Calculated properties

TaPd6Te in P4/mmm, neutral Pd-on-Te antisite, 32-atom cell | r²SCAN | density of states within about 0.4 eV of the Fermi level: 0.459 states/eV per atom
CuGa2Te4 in No. 121 | HSE | density of states within about 0.4 eV of the Fermi level: 0.375 states/eV per atom
martensitic NbCo2Sn, neutral vacant Co site (site 1 of 2), periodic cell with 32 atoms | GGA-PBEsol | density of states within about 0.4 eV of the Fermi level: 0.775 states/eV per atom | spin polarisation near the Fermi level: -12.60 % | net spin moment of the cell: 8.691 μB | largest spin moment on one atom: 0.896 μB
Mg4Pt5Al in No. 123 | r²SCAN | density of states within about 0.4 eV of the Fermi level: 0.232 states/eV per atom
Ca6Sn2NS in Fm-3m, Al substituting for Sn, 1 in 8 | LDA | density of states within about 0.4 eV of the Fermi level: 0.493 states/eV per atom
Ag2FeSiS4 in No. 7, neutral Ag self-interstitial, periodic cell with 32 atoms | r²SCAN | density of states within about 0.4 eV of the Fermi level: 0.178 states/eV per atom | spin polarisation near the Fermi level: -99.98 % | net spin moment of the cell: 15 μB | largest spin moment on one atom: 3.226 μB
HfIr4Al3 in No. 123, neutral vacant Ir site, periodic cell with 32 atoms | MS0 | density of states within about 0.4 eV of the Fermi level: 0.294 states/eV per atom
Mg2Ir2Si in No. 127 | optPBE-vdW | density of states within about 0.4 eV of the Fermi level: 0.425 states/eV per atom